We ran DFT-PBEsol on ZrSi3O8 (P-4m2) (+3% biaxial strain in the (001) plane, other dimensions held) and found that its strain energy is 25.97 meV per atom and its half-trace of the in-plane stress tensor (compression negative) is 6.816 GPa. We ran GFN1-xTB (tight binding) on a sheet of WSSe (ε_biax = -1.2% in plane) and found that its strain energy is 3.662 meV per atom and its average in-plane stress σ_2D (+ tensile, − compressive) is -1.647 N/m. We ran DFT-PBEsol on Y2PCl3 (P4/mmm) (+0.75% biaxial strain in the (100) plane) and found that its strain energy is 1.367 meV per atom and its half-trace of the in-plane stress tensor (compression negative) is 1.210 GPa. When ordered W₀.₈₇₅Mo₀.₁₂₅ (P-4m2, no. 115) (uniaxial [110] strain of -1%) is calculated with EAM (force field), the strain energy is 1.672 meV per atom and the σ_uniaxial (tensile > 0) is -3.216 GPa. We ran SevenNet-l3i5 (machine-learned potential) on ordered PdGe₀.₂₅Si₀.₇₅ (Pm, no. 6) ((010)-plane biaxial strain: -3%) and found that its strain energy is 8.873 meV per atom and its half-trace of the in-plane stress tensor (compression negative) is -2.936 GPa. We ran DFT-PBEsol on Ruddlesden-Popper Sr₂TiO₄ ((100)-plane biaxial strain: +0.75%) and found that its strain energy is 1.377 meV per atom and its half-trace of the in-plane stress tensor (compression negative) is 2.140 GPa. We ran PET-MAD-S 1.6 (machine-learned potential) on Cu3Se2 (P-421m) (-1% biaxial strain in the (001) plane) and found that its strain energy is 0.898 meV per atom and its half-trace of the in-plane stress tensor (compression negative) is -0.829 GPa. We ran GFN1-xTB (tight binding) on Co₂PtNiSi₄ (Pm, no. 6) (uniaxial [010] strain of +1.2%) (remark: doubtful: it relaxed to a cell whose proportions differ from the given one's by over 8%) and found that its strain energy is 0.590 meV per atom and its σ_uniaxial (tensile > 0) is 0.868 GPa. We ran DFT-PBEsol on Ge7Si (P3m1) (+1% biaxial strain in the (0001) plane) and found that its strain energy is 2.326 meV per atom and its half-trace of the in-plane stress tensor (compression negative) is 1.676 GPa. We ran DFT-PBE on BaPb2Sn3O9 (P4/mmm) (+1% biaxial strain in the (001) plane) and found that its strain energy is 2.203 meV per atom and its half-trace of the in-plane stress tensor (compression negative) is 2.694 GPa. When TiPtSi (F-43m, no. 216) (uniaxial [001] strain of +1%) is calculated with CHGNet 0.3.0 (machine-learned potential), the strain energy is -0.018 meV per atom and the σ_uniaxial (tensile > 0) is -0.044 GPa. We ran Stillinger-Weber (force field) on ordered HgS₀.₅Se₀.₅ (Cm, no. 8) ((001)-plane biaxial strain: +1.2%) and found that its strain energy is 1.980 meV per atom and its half-trace of the in-plane stress tensor (compression negative) is 0.981 GPa. When HfTiV₂O₈ (Cmm2, no. 35) (uniaxial [100] strain of -2.4%) is calculated with MACE-MPA-0 (machine-learned potential), the strain energy is 5.737 meV per atom and the σ_uniaxial (tensile > 0) is -7.175 GPa. We ran GFN1-xTB (tight binding) on V2TaTiC4 (P2/c) (+0.75% biaxial strain in the (100) plane) (remark: doubtful: it relaxed to a cell whose proportions differ from the given one's by over 8%) and found that its strain energy is 2.046 meV per atom and its half-trace of the in-plane stress tensor (compression negative) is 4.665 GPa. When Y₂OTe₂ (P-6m2, no. 187) (uniaxial [0001] strain of +1%) is calculated with DFT (r2SCAN), the strain energy is 1.409 meV per atom and the σ_uniaxial (tensile > 0) is 1.657 GPa. When berlinite (AlPO₄) (uniaxial [11-20] strain of +1.5%) is calculated with CHGNet 0.3.0 (machine-learned potential), the strain energy is 0.425 meV per atom and the σ_uniaxial (tensile > 0) is 0.695 GPa.